Simulation summary

amorphous InGaZnO4 (cooled at 3 K/ps), In atom (bonded to 5 O; to 6 O without the defect; 2.35 Å from the defect) at an O vacancy (charge +2; the missing O was bonded to 3 In; nearest metals In at 2.2 Å, In at 2.3 Å, In at 2.4 Å, Zn at 2.8 Å and Ga at 3.4 Å) by r²SCAN (remark: not checked against measurements; a learned potential made the glass; includes a lasting rearrangement of the glass; without the cell's charged background, about 0.2 eV higher per unit of positive charge; with the core hole its sign may differ) → initial-state In 1s binding-energy shift (relative to its element's mean in the defect-free film) 0.28 eV, initial-state In 1s binding-energy shift (relative to the same atom without the defect) 0.68 eV